- Pd5AuInBi [Immm]: DFT (r2SCAN) ΔE_mix vs. I4/mmm Pd5AuIn2 and I4/mmm Pd5AuBi2 -8.941 meV atom⁻¹